Q: What does HSE06 hybrid DFT give for silicon-site palladium (Pd<sub>Si</sub>) in 4H-SiC in P6<sub>3</sub>mc (4H polytype, charge 0, spin 1, on the hexagonal site of Si, about Cs symmetry, nucleus: Pd with 4 C at 2.03 to 2.10 Å, part of the defect and with the most spin) (remark: transition-metal guests' couplings missed their lab check; the ground state is unsure; the orbital term is left out, and may be large)?
A: The anisotropic hyperfine parameter b for ¹⁰⁵Pd (A∥ = a + 2b) is 13.7 MHz.